Compound & Space group & System & Functional & Result \\
\hline
Cs$_{2}$CaZn$_{2}$S$_{4}$ & C2/m & - & DFT (r2SCAN) & mean Zn-site bond distance (CN = 4) 2.389 Å \\
MgNi$_{2}$Te$_{3}$ & P6$_{3}$22 & biaxially strained by +0.8% in the (0001) plane & HISS & average volume per atom 21 Å³/atom \\
IrFeBi2O8 & Cmmm & - & hybrid DFT (HSE06) & maximum local spin moment 4.176 μ_B \\
Cu$_{2}$TiTe$_{3}$ & P2$_{1}$/m & same cell size and shape as Cu$_{2}$ZrTe$_{3}$ & r2SCAN+D3(BJ) & calculated electronic band gap 0.2 eV \\